Computed values

| Formula | Space group | System | Theory | Remark | Result |
|---|---|---|---|---|---|
| FePt<sub>4</sub>PdAs | #123 | lattice parameters set to FePt<sub>4</sub>PdP values | PBEsol | - | density of states within about 0.4 eV of the Fermi level 0.526 states/eV per atom; largest spin moment on one atom 3.328 μB; magnetocrystalline anisotropy per volume (positive for an easy axis) -4.581 MJ/m³; orbital moment of the most magnetic element 0.026 μB |
| Cu<sub>3</sub>TaS<sub>3</sub>Te | #160 | - | PBEsol | - | lowest optical phonon at the zone centre (negative if imaginary) 79.02 cm⁻¹ |
| C<sub>8</sub>H<sub>12</sub>S<sub>4</sub> | #2 | at 4.5 GPa | r2SCAN+D3(BJ) | doubtful: the cell isn't fully relaxed | hole mass (harmonic mean over directions) 2.010 m_e |
| monoclinic copper germanium sulphide | - | - | PBEsol | - | volume 17.9 Å³ per atom |